tetragonal AlTiN2 in I41/amd, Ru diffusion by exchange with a vacancy, ordered-alloy cell, substitutional defect at N as a complex with a N monovacancy by PBEsol on r2SCAN geometries (remark: the same calculation in r2SCAN missed its lab check; a lower path may be missing; diffusion in real samples may be far faster) => activation energy of diffusion with equilibrium vacancies (against N2) 6.16 eV
reaction dmbd* + O* → CH3C(CH2)C(CH2)CH2* + OH* on Ru(10-15), dmbd: 2,3-dimethylbutadiene by r2SCAN+rVV10//rev-vdW-DF2 (remark: the same calculation in rev-vdW-DF2 missed its lab check) => activation barrier from the separately adsorbed reactants 1.80 eV
dissociative attachment process e + TaO(NH2)2 → O⁻ + Ta(NH2)2 in the gas phase by B2GP-PLYP-D3(BJ)//ωB97X-D3(BJ) (remark: not checked against measurements) => thermochemical threshold energy at 0 K 6.99 eV
RhCl(CO)2* + Si* -> Rh(CO)2* + SiCl* on Rh (111) by harmonic transition-state theory on optB88-vdW//rev-vdW-DF2 (remark: the same calculation in rev-vdW-DF2 missed its lab check on barriers) => log10 of the forward rate constant in s⁻¹ (200 °C, per site at unit coverages) 8.4, log10 of the forward rate constant in s⁻¹ (300 °C, per site at unit coverages) 9.1, log10 of the forward rate constant in s⁻¹ (400 °C, per site at unit coverages) 9.7, log10 of the backward rate constant in s⁻¹ (300 °C, per site at unit coverages) 7.0
O_i in a-In-Ga-O (In:Ga = 2:1), site forming a peroxide in charge state 0, one O bonded to Ga (1.86 Å) and In (2.17 Å), the other to two In (2.22 and 2.52 Å) by DD-PBE0 (remark: a learned potential made the glass; not checked against measurements, and a related check on crystals missed; one site in one model; includes a lasting rearrangement of the glass) => transition level below conduction band (0/-2) 1.32 eV, transition level above valence band (0/-2) 1.78 eV
amorphous Ga-Zn-O with Ga:Zn = 5:1, O atom (bonded to 3 Ga; 3.07 Å from the defect) at an O vacancy (charge 0; the missing O was bonded to 2 Ga and 2 Zn; nearest metals Zn at 1.6 Å, Ga at 1.6 Å, Zn at 2.2 Å, Ga at 2.3 Å and Ga at 3.2 Å) by LAK on r2SCAN geometries (remark: such values missed their lab check; a learned potential made the glass) => quadrupole coupling C_Q of ¹⁷O 5.50 MHz
the aqueous oxidation of the Ga-As bond of Ga(OH)2(H2O)-AsH2 (a cluster model of GaAs) by HO2⁻, 3 further explicit waters, etchant at 1 mol/L, multistep oxidation by LC-ωPBE-D3(BJ)/SMD//B3LYP-D4 (remark: this method missed its lab check; leaves out a competing branch in which the oxidant splits; B3LYP-D4 and ωB97M-V disagree, so the saddle may be misplaced; the metal has fewer neighbors than in many solids, so may react far more easily than its film; the metal may hold too few waters; ωB97M-V's barriers on metals are below measured ones) => Gibbs energy barrier at 25 °C (largest rise from the reactants or any minimum reached first) 116.8 kJ/mol, log10 of the Eyring rate per bond in s⁻¹ (25 °C, 1 mol/L of etchant) -7.7
amorphous In-Zn-O with In:Zn = 1:3, Zn atom (bonded to 4 O; 2.81 Å from the defect) at interstitial H (charge -1; as a hydroxyl; nearest metals Zn at 2.4 Å, In at 2.5 Å, Zn at 2.6 Å, In at 2.6 Å and Zn at 2.8 Å) by HSE06 on r2SCAN geometries (remark: such values missed their lab check; a learned potential made the glass; metals trap two of the electrons, and in HSE06 such forms are almost never as stable as charge +1; includes a lasting rearrangement of the glass; the sign means little, as η is near 1) => quadrupole coupling C_Q of ⁶⁷Zn -21.8 MHz